Simulation summary

Task: estimate the PBEsol+U result for As1 Cu1 O4(110) surface [I41md, No. 109] (t_film = 6.7 Å).
Answer: VBM depth below vacuum 8.01 eV

Task: estimate the LDA result for Cs1 O1(110) surface [Cmce, No. 64] (t_film = 15.9 Å).
Answer: VBM depth below vacuum 2.17 eV